Calculated properties

Q: What does DFT (r2SCAN) give for Sn4SSeTe2 [Cmmm] (at 1 GPa)?
A: The longest Sn–neighbour distance in the first coordination sphere is 3.165 Å and the volumetric strain is -1.969 %.